DFT results

According to Boltzmann equation in r2SCAN, Ca3SnN3 in R-3 has a ratio of coherence conductivity κ_c to total lattice thermal conductivity κ_L at 300 K (BTE with the r2SCAN functional) of 8.63 %, a lattice thermal conductivity anisotropy ratio κ_max/κ_min at 300 K (BTE, r2SCAN) of 1.31, a lattice contribution to the thermal conductivity along the least conducting axis at 300 K, calculated by solving the BTE with the r²SCAN functional of 3.57 W/m·K, a mean relative phonon linewidth at 300 K (BTE, r2SCAN) of 2.84 % and a Tr(κ_L)/3 (r2SCAN, T = 300 K) of 4.32 W/m·K.
At the DFT (PBEsol) level, CaMg4Ir in Pmma (wavelength: 633, thickness: 10) shows a b* of 3, a chroma of 6, an integrated solar absorptance A_sol of an optically flat surface of 33 %, a light transmittance τ_v of a layer of thickness 10 nm under daylight illumination of 38 %, a photon-energy span of the hyperbolic band of 0.00 eV and a 633 nm reflectivity contrast between light polarizations of 6 points.
At the DFT (r2SCAN) level, Pd7ZnP2 in I4/mmm shows a magnetization M of 0.00 μ_B/atom.
According to hybrid DFT (HSE06), Ca3SnTe4 in P4/mmm (temperature: 300) has a phonon thermal conductivity in the direction of highest conductivity at 300 K from HSE06 Boltzmann transport calculations of 2.59 W/m·K, an isotopically pure mean κ_L at 300 K (HSE06, BTE) of 2.18 W/m·K, a four-phonon scattering rate normalized to the total rate for heat-carrying phonons at 300 K (BTE at the HSE06 level) of 26.1 %, a phonon mean free path at which the normalized cumulative κ_L reaches 0.5 (BTE with HSE06, T = 300 K) of 7.0 nm, a κ_lat (a axis, 300 K, HSE06 BTE) of 2.59 W/m·K and a lattice thermal conductivity κ_b at 300 K from HSE06 BTE calculations of 2.59 W/m·K.
According to r2SCAN+rVV10, HfH2Te in R-3m has a calculated min. direct gap of 0.63 eV.
According to MPB, on r2SCAN with the gap of HSE06, CsNa2BN2 in I4/mmm (gap: own, wavelength: 450, height: 90) has a minimum pitch between two waveguides at 450 nm of 826 nm.
At the r2SCAN, for the best-conducting or the mean polarisation level, LaSc2S4 in Cmcm shows a lowest plasmon resonance energy (max-conductivity or avg. polarization) of 1.34 eV.
According to strained cells' levels (r2SCAN, without spin-orbit coupling), ordered Mg0.75Zn0.25Te in I-42m (temperature: 600, bands: hse06, carriers: electrons, doping: 19) has a conduction-band deformation potential of 3.9 eV.
According to derived from first-order quasi-harmonic phonons in HSE06 (with r2SCAN's k-mesh correction), NdAsO4 in P21/c has an absolute difference between the HSE06 mean linear thermal expansion coefficient from 300 to 1000 K and 5 × 10⁻⁶/K of 3.51 10⁻⁶/K.
At the Boltzmann equation in PET-MAD, on a structure that the potential relaxed and DFT didn't level, Na2Sr2Si5O13 in P-1 (temperature: 300) shows a MLIP-BTE ⟨κ_lat⟩ at 300 K of 1.35 W/m·K, a κ_L along the highest-κ_L direction (BTE, MLIP, 300 K) of 2.00 W/m·K, a LTC in the most thermally resistive direction at 300 K from the phonon Boltzmann equation with MLIP force constants of 0.84 W/m·K, a ratio of largest to smallest principal lattice thermal conductivity at 300 K from the phonon Boltzmann equation with a machine-learnt potential of 2.36, a mean lattice contribution to the thermal conductivity at 300 K with all elements monoisotopic (Boltzmann equation, machine-learnt potential) of 1.36 W/m·K and an average phonon linewidth-to-frequency ratio at 300 K from the Boltzmann transport equation with a machine-learned interatomic potential of 3.60 %.
At the DFT (r2SCAN) level, the (10-1) face of alpha-Bi2O3 shows a γ_surf of 0.40 J m-2.
At the DFT (r2SCAN) level, Bi3ScS6 in P21/m shows a crystal density of 6.05 g/cm^3, an energy relative to competing phases of 49 meV per atom and a crystal binding energy relative to isolated atoms of 3.68 eV per atom.
According to hybrid DFT (HSE06), LaAsP in P21/c has a calculated band gap E_g of 0.33 eV.
According to perturbation theory (r2SCAN+U), Sc2TiO5 in Cmc21 has an ε_inf specified in the AMSET settings of 4.4.
At the DFT (r2SCAN) level, LiB6C in Amm2 shows a ΔE_f of -0.27 eV per atom.
At the HSE06+D3 level, Bi3GaTe6 in R3m shows a magnetization M of 0.00 μ_B/atom.
According to DFT (r2SCAN), the (113) face of Fe2CoAl in P4/nmm has a γ_surf of 2.41 J m-2.
According to DFT (LDA), NiAs-type TiSb in P63/mmc has a ΔE_f of -0.52 eV per atom. In the lab, it shows a formation enthalpy of -140.6 kJ/mol (combustion calorimetry).
According to phonons at Γ and the response to a field (r2SCAN+rVV10), Al2BiSb in I-42d has a relative permittivity ε_r (static, AMSET input) of 13.4 and an effective polar phonon energy of 36 meV.
According to hybrid DFT (HSE06), monoclinic AlNbO4 in C2/m has a calculated band gap E_g of 5.22 eV.
At the DFT (r2SCAN) level, Ba2PdSn6 in Amm2 shows a ΔE_f of -0.51 eV per atom.
At the DFT (r2SCAN) level, YSbO4 in P-1 shows a crystal density of 6.07 g/cm^3, an energy relative to competing phases of -62 meV per atom and a crystal binding energy relative to isolated atoms of 5.60 eV per atom.
According to Boltzmann equation in the hybrid HSE06, ordered CdSn0.5Si0.5N2 in Pmn21 has a coherence fraction κ_C/κ_L at 300 K (HSE06, BTE) of 0.51 %, a lattice thermal conductivity anisotropy ratio κ_max/κ_min at 300 K (BTE, HSE06) of 1.28, a phonon thermal conductivity κ_ph in the direction where it is lowest, from the Boltzmann equation with HSE06 at 300 K of 19.49 W/m·K, a HSE06 mean relative line width of the phonon modes at 300 K from the Peierls-Boltzmann equation of 0.63 % and a κ_l,avg (HSE06, T = 300 K) of 22.6 W/m·K.
According to TASK, CaB2C2 in I4/mcm has a calculated energy difference ΔE_g between the smallest direct and fundamental band gaps in TASK of 0.16 eV.
At the DFT (r2SCAN) level, MgCu2 in Fd-3m shows a ΔE_f of -0.13 eV per atom. In the lab, it shows a formation enthalpy of -33.9 kJ/mol (MgCu2 type (C15), 298 K).
According to rev-vdW-DF2, YTe3 in Cmcm has a ΔE_f of -0.96 eV per atom.
At the hybrid DFT (HSE06) level, CuGa2AsSe2 in I-4m2 (temperature: 300, grain: 1) shows a phonon thermal conductivity in the direction of highest conductivity at 300 K from HSE06 Boltzmann transport calculations of 9.69 W/m·K, an isotopically pure mean κ_L at 300 K (HSE06, BTE) of 8.62 W/m·K, a four-phonon scattering rate normalized to the total rate for heat-carrying phonons at 300 K (BTE at the HSE06 level) of 14.0 %, a phonon mean free path at which the normalized cumulative κ_L reaches 0.5 (BTE with HSE06, T = 300 K) of 118.3 nm, a κ_lat (a axis, 300 K, HSE06 BTE) of 9.69 W/m·K and a lattice thermal conductivity κ_b at 300 K from HSE06 BTE calculations of 9.69 W/m·K.
According to r2SCAN+rVV10, with independent particles, LaC in I4/mmm has a film k at 193 nm of 1.28 and a film refractive index at 193 nm of 1.94.
At the DFT (r2SCAN) level, the (120) surface of BaHgS2 in Pmc21 shows a γ_surf of 0.46 J m-2.
According to DFT (r2SCAN), the (101) face of Nb5Si3 in I4/mcm has a γ_surf of 2.67 J m-2.
According to DFT (r2SCAN), BaNiN in Pnma has a magnetization M of 0.00 μ_B/atom.
At the DFT (r2SCAN) level, the (100) face of SrTb2Se4 in Pnma shows a γ_surf of 0.51 J m-2.